{"compound": "bare α-Al2O3(0001)", "system": "surface Al atom (bonded to 3 O, and to C of the adsorbate; 0.3 Å above the adsorbate-free surface's top heavy atom) beside reacted CF2 (split into CF (on Al and O) and F (on Al)), coverage 0.73 per nm²", "method": "r2SCAN ΔSCF on r2SCAN+rVV10 geometries", "remark": "its lab check passed, but had no case like this; other products may be lower", "ΔBE(Al 2p3/2) vs. the substrate peak [eV]": 0.24, "initial-state Al 2p3/2 chemical shift referenced to the substrate signal [eV]": -0.07, "final-state component of the Al 2p3/2 CLS (referenced to the substrate line) [eV]": 0.31}